Computed values

r²SCAN gives the Mössbauer signal from 155Gd nuclei in CeCu2GdO2Te2 in P4mm, tetragonal a Gd Mössbauer isomer shift with respect to a source in SmPd3 of 0.57 mm/s, a quadrupole coupling eQV_zz at the Gd site of 8.08 mm/s, a principal component of the electric field gradient at the gadolinium site of 18.3 ×10²¹ V/m² and a η_Q(Gd) of 0.07.
r²SCAN+U gives CrLiMnO4 in Imma, orthorhombic a nearest-neighbour Mn–O distance of 1.90 Å, a nearest-neighbour Li–O distance of 1.91 Å and a nearest-neighbour Cr–O distance of 1.98 Å.
r²SCAN+rVV10 gives BiCoInLa2 in P4/mmm, tetragonal a bare intraband plasma frequency ħω_p of 3.59 eV, a minimum Drude plasma frequency over polarization directions of 3.22 eV, a lowest plasmon energy of 12.60 eV, a total solar absorptance of an opaque surface of 48 %, a daylight transmittance of a 10 nm film of 22 % and a width of the photon-energy range with hyperbolic dispersion of 0.00 eV.
r²SCAN gives BeMgO2 in Pna2_1, orthorhombic a bulk modulus K of 167 GPa.
r²SCAN predicts that O5Pr2Ti in Pnma, orthorhombic has a principal component of the electric field gradient at the titanium site of -5.37 ×10²¹ V/m², a η_Q(Ti) of 0.30, a magnitude of C_Q(Ti) of 32.1 MHz and a highest Ti NQR frequency of 6.81 MHz.
r²SCAN+rVV10 shifted to the HSE06 gap predicts that As2Ba2Sn in P2_1/c, monoclinic has a computed onset–gap separation (E_onset − E_gap) of 0.15 eV, an E_onset (direct absorption, α = 10/μm) of 1.37 eV, a 589 nm absorption coefficient due to k-conserving transitions of 32 per μm and an ideal solar cell efficiency η (thickness L = 0.5 μm, direct absorption) of 24.1 %.
r²SCAN predicts that Co2MoTi3 in P4/mmm, tetragonal has an ε′(633 nm) of 5.1 and an imaginary part of the dielectric function at 633 nm of 28.
r²SCAN+rVV10 gives Mg3MnTe4 in P-4m2 a largest local spin moment inside an integration sphere of 4.37 μB.
r²SCAN+rVV10 predicts that AlCl6Sc in C2, monoclinic has a heat of formation of -2.17 eV per atom.
r²SCAN predicts that As2CaTi in R-3m, rhombohedral has a 3d-projected local density of states at the Fermi level per eV per calcium atom of 0.11, a 3d-projected local density of states at the Fermi level per eV per titanium atom of 0.43, a 4s-projected local density of states at the Fermi level per eV per arsenic atom of 0.002 and a 4p-projected local density of states at the Fermi level per eV per arsenic atom of 0.12.
r²SCAN+rVV10 predicts that C3H19NNa2O12P2 in P-1, triclinic has a hole mass 3° off [011] of 6.2 m₀ and a hole effective mass m_h* at 3° from the (100) normal of 21 m₀.
r²SCAN predicts that Ti2MoMn3 in P4/mmm has a L* of 81, a redness (a*) of -1, a CIE 1976 b* coordinate of -3 and a colour coordinate C* (CIELAB) of 3.
r²SCAN+U gives NiO6SbSr2 in I4/m, tetragonal a second-order elastic constant C11 of 259 GPa, a second-order elastic constant C12 of 81.2 GPa, a second-order elastic constant C13 of 104 GPa, a second-order elastic constant C33 of 191 GPa, a second-order elastic constant C44 of 62.6 GPa and a second-order elastic constant C66 of 96.1 GPa.
HSE gives Br2F4Pu in P-1, triclinic a computed E_gap of 0.00 eV.
HSE gives CsO7P2V in P2_1/c, monoclinic a maximum absolute local magnetic moment on V (atomic-sphere integration) of 1.55 μB.
r²SCAN predicts that CuSnTiZn in Pmmm, orthorhombic has a nearest-neighbour Cu–Zn distance of 2.80 Å and a nearest-neighbour Ti–Sn distance of 2.80 Å.